amorphous phase of In-Ga-Zn-O with 3:2:1 cation stoichiometry, In atom (bonded to 6 O at 2.06 to 2.41 Å) (the lower in coupling of 2 such), melt-quench model no. 4, without defects / r2SCAN meta-GGA (remark: such values missed their lab check, which had only other elements; a learned potential made the glass) / ¹¹⁵In quadrupole coupling C_Q (eQV_zz/h) -299 MHz / asymmetry η$_{Q}$ of the quadrupole coupling tensor 0.57
bare zinc-blende ZnS(110), surface Zn atom (bonded to 3 S, and to O of the adsorbate; 0.3 Å below the adsorbate-free surface's top heavy atom) beside intact adsorbed EtOH, surface coverage 0.82 nm⁻² / r2SCAN on r2SCAN+rVV10 geometries / Zn Bader charge (ground state) 1.01 e / Bader charge on core-ionised Zn, counting the hole's positive charge 1.52 e
OH-terminated amorphous SiO$_{2}$ (4.1 OH/nm²), reaction O-H* + O-TiBr3* → (O)2TiBr2* + HBr (later ligand exchange; following O-H* + TiBr4 → O-TiBr3* + HBr; the grafted Ti is bonded to one O and one OH of the surface), surface cell area 1.45 nm² / HSE06-D3(BJ)//r2SCAN+rVV10 (remark: r2SCAN+rVV10 missed its lab check on barriers; one patch of a glass that a learned potential made) / activation energy barrier (E$_{a}$) 0.64 eV / activation energy of the reverse reaction starting from the adsorbed products 0.44 eV
amorphous In-Ga oxide (In:Ga = 1:2), O atom (bonded to 1 In and 2 Ga; 2.94 Å from the defect) at an O vacancy holding one H (charge -1; as H on metal; the missing O was bonded to 2 In and 1 Ga; nearest metals In at 1.6 Å, Ga at 1.8 Å, In at 2.5 Å, Ga at 3.1 Å and Ga at 3.3 Å) / r2SCAN meta-GGA (remark: such values missed their lab check; a learned potential made the glass; metals trap two of the electrons, and in HSE06 such forms are almost never as stable as charge +1) / oxygen-17 quadrupolar coupling C_Q 5.55 MHz / asymmetry η$_{Q}$ of the quadrupole coupling tensor 0.21